Simulation summary

formula	space group	case	theory	remark	result
monoclinic Y2SiC2N6	C2/m	-	vdW-DF-C09	-	hole effective mass (harmonic mean over directions) 1.244 m₀
ScTl2InCl6	R3	-	rev-vdW-DF2	-	hole effective mass (harmonic mean over directions) 0.924 m₀
trigonal MnGe2SeTe2	P3m1	-	HSE	not the ground state; doubtful: the gap is so narrow that the bands may be inverted	hole effective mass (harmonic mean over directions) 0.647 m₀
monoclinic Be2ZnCdTe4	Pm	-	optPBE-vdW	doubtful	hole effective mass (harmonic mean over directions) 0.318 m₀
monoclinic Cs3KAg2P2	Pm	-	GGA-PBEsol	-	hole effective mass (harmonic mean over directions) 1.621 m₀; modulus of rigidity (Hill average) 8.06 GPa; Young's modulus (Voigt–Reuss–Hill average) 21.39 GPa; Poisson's ratio (Hill) 0.327; polycrystalline longitudinal sound velocity 2.596 km/s
tetragonal Ba2Al2O5	I-42m	-	r2SCAN+D3(BJ)	-	hole effective mass (harmonic mean over directions) 2.638 m₀; maximum zone-centre phonon frequency ω_max of the modelled cell 859.3 cm⁻¹
LiYTe2	P3m1	-	TM	-	hole effective mass (harmonic mean over directions) 0.387 m₀
InGaAl2Sb4	Cm	-	r²SCAN	-	hole effective mass (harmonic mean over directions) 0.127 m₀; maximum zone-centre phonon frequency ω_max of the modelled cell 314.7 cm⁻¹
rhombohedral Sn4PbSeTe4	R3m	-	HSE	doubtful	hole effective mass (harmonic mean over directions) 0.088 m₀
rhombohedral Sb6O8S	R-3	-	optPBE-vdW	-	hole effective mass (harmonic mean over directions) 1.211 m₀
triclinic NaScGeBr3Cl3	P1	-	MVS	-	hole effective mass (harmonic mean over directions) 1.445 m₀
monoclinic Ba2LaAsO6	C2/m	-	r²SCAN	doubtful	hole effective mass (harmonic mean over directions) 1.746 m₀
tetragonal Tl2MnCl5Br	I4mm	-	r2SCAN+rVV10	-	hole effective mass (harmonic mean over directions) 0.908 m₀; largest atomic spin magnetic moment 2.987 μB
tetragonal Rb2SeCl4I2	I4/mmm	-	r2SCAN+D4	doubtful	hole effective mass (harmonic mean over directions) 1.790 m₀
tetragonal Na2MnGeS4	I-4	-	r2SCAN+rVV10	doubtful	hole effective mass (harmonic mean over directions) 7.588 m₀
trigonal Ag2ScAlO4	P-3m1	(1+1) SL	AM05	doubtful	hole effective mass (harmonic mean over directions) 0.776 m₀
rhombohedral Cs3Li3As2	R-3m	-	GGA-PBEsol	doubtful	hole effective mass (harmonic mean over directions) 1.800 m₀
tetragonal aluminum monoxycarbide (Al2CO)	I-42d	-	r²SCAN	-	hole effective mass (harmonic mean over directions) 1.317 m₀
monoclinic CdMg3Se2STe	Cm	-	HSE	doubtful	hole effective mass (harmonic mean over directions) 0.559 m₀
Zn3TaVO8	Cmc21	-	GGA-PBEsol	-	hole effective mass (harmonic mean over directions) 1.786 m₀; modulus of rigidity (Hill average) 40.94 GPa; Young's modulus (Voigt–Reuss–Hill average) 110.1 GPa; maximum zone-centre phonon frequency ω_max of the modelled cell 866.8 cm⁻¹; ΔH_mix relative to Zn3V2O8 (Cmce) and Zn3Ta2O8 (Cmce) -0.678 meV/atom; Poisson's ratio (Hill) 0.344
orthorhombic Zn3Te2O	Cmc2_1	-	GGA-PBEsol	-	hole effective mass (harmonic mean over directions) 0.518 m₀; modulus of rigidity (Hill average) 27.88 GPa; Young's modulus (Voigt–Reuss–Hill average) 73.79 GPa; maximum zone-centre phonon frequency ω_max of the modelled cell 435.2 cm⁻¹; ΔH_mix relative to ZnO (P63mc) and ZnTe (P63mc) 98.93 meV/atom; Poisson's ratio (Hill) 0.323
rhombohedral Ag3SF	R3	-	r2SCAN+D3(BJ)	-	hole effective mass (harmonic mean over directions) 1.051 m₀
cubic Fr2TlScCl6	Fm-3m	-	GGA-PBEsol	-	hole effective mass (harmonic mean over directions) 0.662 m₀; modulus of rigidity (Hill average) 7.62 GPa; Young's modulus (Voigt–Reuss–Hill average) 20.47 GPa; C11 48.31 GPa; C12 8.29 GPa
tetragonal CsK2Br3	I4/mmm	-	HSE	doubtful	hole effective mass (harmonic mean over directions) 1.484 m₀